When Sr₂Ga₃Ge in Pmm2 is calculated with DFT-r2SCAN, the plasma energy ħω_p is 3.10 eV, the rms electron group velocity at EF is 6.01 ×10⁵ m/s, the bulk resistivity × electron mean free path is 31.5 ×10⁻¹⁶ Ω m², the smallest principal plasma frequency is 2.94 eV, the ωp,max is 3.32 eV and the electrical resistivity times electron mean free path (ρ·λ) for transport along the best axis is 27.0 ×10⁻¹⁶ Ω m².
When Ag2Au4Zn in Cmmm is calculated with DFT-r2SCAN, the plasma energy ħω_p is 7.65 eV, the rms electron group velocity at EF is 12.2 ×10⁵ m/s, the bulk resistivity × electron mean free path is 10.6 ×10⁻¹⁶ Ω m², the smallest principal plasma frequency is 6.76 eV, the ωp,max is 8.25 eV and the electrical resistivity times electron mean free path (ρ·λ) for transport along the best axis is 9.23 ×10⁻¹⁶ Ω m².
We ran DFT-r2SCAN on Ca2CuSi in P21/m and found that its plasma energy ħω_p is 2.48 eV, its rms electron group velocity at EF is 3.64 ×10⁵ m/s, its bulk resistivity × electron mean free path is 31.4 ×10⁻¹⁶ Ω m², its smallest principal plasma frequency is 1.45 eV, its ωp,max is 3.32 eV and its electrical resistivity times electron mean free path (ρ·λ) for transport along the best axis is 19.3 ×10⁻¹⁶ Ω m².
When Ru₂Rh₄Pd in R-3m is calculated with DFT-r2SCAN, the plasma energy ħω_p is 7.69 eV, the rms electron group velocity at EF is 5.58 ×10⁵ m/s, the bulk resistivity × electron mean free path is 4.88 ×10⁻¹⁶ Ω m², the smallest principal plasma frequency is 6.00 eV, the ωp,max is 8.41 eV and the electrical resistivity times electron mean free path (ρ·λ) for transport along the best axis is 4.05 ×10⁻¹⁶ Ω m².
When BaPdZnAl in R3m is calculated with DFT-r2SCAN, the plasma energy ħω_p is 4.91 eV, the rms electron group velocity at EF is 5.96 ×10⁵ m/s, the bulk resistivity × electron mean free path is 13.8 ×10⁻¹⁶ Ω m², the smallest principal plasma frequency is 2.09 eV, the ωp,max is 5.83 eV and the electrical resistivity times electron mean free path (ρ·λ) for transport along the best axis is 10.2 ×10⁻¹⁶ Ω m².
When Sc₆MnIr₅ in Cmmm is calculated with DFT-r2SCAN, the plasma energy ħω_p is 3.54 eV, the rms electron group velocity at EF is 5.30 ×10⁵ m/s, the bulk resistivity × electron mean free path is 22.7 ×10⁻¹⁶ Ω m², the smallest principal plasma frequency is 3.13 eV, the ωp,max is 4.14 eV and the electrical resistivity times electron mean free path (ρ·λ) for transport along the best axis is 17.3 ×10⁻¹⁶ Ω m².
We ran DFT-r2SCAN on Mg₂NiRhP₂ in Ibam and found that its plasma energy ħω_p is 2.91 eV, its rms electron group velocity at EF is 3.26 ×10⁵ m/s, its bulk resistivity × electron mean free path is 21.1 ×10⁻¹⁶ Ω m², its smallest principal plasma frequency is 2.48 eV, its ωp,max is 3.26 eV and its electrical resistivity times electron mean free path (ρ·λ) for transport along the best axis is 17.4 ×10⁻¹⁶ Ω m².
When LaGa₂Al in C2/m is calculated with DFT-r2SCAN, the plasma energy ħω_p is 2.60 eV, the rms electron group velocity at EF is 6.02 ×10⁵ m/s, the bulk resistivity × electron mean free path is 46.3 ×10⁻¹⁶ Ω m², the smallest principal plasma frequency is 2.19 eV, the ωp,max is 2.87 eV and the electrical resistivity times electron mean free path (ρ·λ) for transport along the best axis is 40.2 ×10⁻¹⁶ Ω m².
We ran r2SCAN+rVV10 on Ba₂CaYSe₄ in P2/m and found that its plasma energy ħω_p is 3.21 eV, its rms electron group velocity at EF is 6.78 ×10⁵ m/s, its bulk resistivity × electron mean free path is 32.5 ×10⁻¹⁶ Ω m², its smallest principal plasma frequency is 3.04 eV, its ωp,max is 3.33 eV and its electrical resistivity times electron mean free path (ρ·λ) for transport along the best axis is 30.4 ×10⁻¹⁶ Ω m².
We ran DFT-r2SCAN on Ca3RhGa3Ge2 in P-62m and found that its plasma energy ħω_p is 3.81 eV, its rms electron group velocity at EF is 4.11 ×10⁵ m/s, its bulk resistivity × electron mean free path is 16.7 ×10⁻¹⁶ Ω m², its smallest principal plasma frequency is 3.23 eV, its ωp,max is 4.07 eV and its electrical resistivity times electron mean free path (ρ·λ) for transport along the best axis is 16.0 ×10⁻¹⁶ Ω m².
We ran r2SCAN+rVV10 on La6AsP2Te3 in C2/m and found that its plasma energy ħω_p is 2.97 eV, its rms electron group velocity at EF is 4.89 ×10⁵ m/s, its bulk resistivity × electron mean free path is 28.8 ×10⁻¹⁶ Ω m², its smallest principal plasma frequency is 2.47 eV, its ωp,max is 3.32 eV and its electrical resistivity times electron mean free path (ρ·λ) for transport along the best axis is 23.6 ×10⁻¹⁶ Ω m².
When Ti₂FeNiIr₂In₂ in P-4m2 is calculated with DFT-r2SCAN, the plasma energy ħω_p is 3.40 eV, the rms electron group velocity at EF is 3.75 ×10⁵ m/s, the bulk resistivity × electron mean free path is 16.7 ×10⁻¹⁶ Ω m², the smallest principal plasma frequency is 3.35 eV, the ωp,max is 3.51 eV and the electrical resistivity times electron mean free path (ρ·λ) for transport along the best axis is 16.1 ×10⁻¹⁶ Ω m².